First-principles data

When a C atom (in CHO; bonded to H and O, and to Ir of the surface) of reacted HCHO (split into CHO (on Ir) and H (on Ir)) on bare Ir(111) (coverage 0.98 per nm²) is calculated with PBEsol ΔSCF on r²SCAN+rVV10 geometries (remark: not checked against measurements; other products may be lower), the core-level C 1s binding-energy shift (relative to C bonded to 2 H and O in gaseous HCHO, after adding the adsorbate-free surface's work function) is -3.69 eV.